{"formula": "Co2In3", "sg": "P-3m1", "xc": "DFT (PBEsol)", "volume [Å³/atom]": 17.1}
{"formula": "Ti2Ta2Mo", "sg": "P-1", "xc": "r2SCAN meta-GGA", "volume [Å³/atom]": 17.1}